According to WC, substitutional magnesium on the tantalum site in TaTe4 (C2/c, #15) (site fraction 1/6) has a theoretical energy gap between occupied and unoccupied states of 0.000 eV. At the HSE06 level, a neutral vacancy on the cadmium sublattice (next to 3 O and 1 S) in Cd2OS (P3m1, #156) (36-atom simulation cell) shows a theoretical energy gap between occupied and unoccupied states of 0.180 eV and a maximum local spin moment of 0.205 μ_B.